First-principles data

tetragonal (P42/nmc) Hf0.5Zr0.5O2 with S on 6.25% of the anion sites, stress-free, one quasi-random Hf16Zr16O60S4 cell by r2SCAN+rVV10 (remark: the tetragonal cell is distorted, and is tetragonal only on average) -> crystallographic density 7.971 g cm⁻³, effective infrared-active mode frequency 232 cm-1
bare Mo(110), reaction Mo(NtBu)2(NMe2)2 → C12H29MoN4* + H* (by C-H scission; Mo(NtBu)2(NMe2)2 = bis(tert-butylimido)bis(dimethylamido)molybdenum), 1.54 nm² cell by r2SCAN+rVV10 (remark: this method missed its lab check on barriers; a lower path may exist) -> energy barrier with respect to the adsorbed state 0.81 eV, energy of the transition state with respect to the separated reactants -4.49 eV